formula; system; method; remark; result
amorphous In-Ga-Zn oxide (In:Ga:Zn = 1:2:1); O atom (neighbours Ga at 1.84 Å (which has 4 O), Zn at 1.93 Å (4 O), Zn at 1.96 Å (4 O)), defect-free, quenched sample 8, 1 eV broadening, energy scale calibrated to ZnO's measured peak; LAK with a full core hole on r2SCAN geometries; "not checked against measurements; a learned potential made the glass"; "O K-edge absorption intensity at the top of peak 1 of 3 (as a cross section) 1.12 Mb; oxygen K-edge photoabsorption cross section at peak 2 of 3 0.88 Mb; absolute height of the 3rd of 3 oxygen K-edge absorption peaks 0.44 Mb"
β-trisilicon tetranitride; Hg substituting for Si, charge 0, spin 1, about Cs symmetry, nucleus: Si with 4 N at 1.71 to 1.74 Å, 4.19 Å from the atom with the most spin, mean of 2 alike; HSE; the isotropic part lacks core polarization; "²⁹Si isotropic hyperfine coupling constant 12.0 MHz; ²⁹Si anisotropic HFCC A_aniso (A∥ = A_iso + 2A_aniso) -0.30 MHz"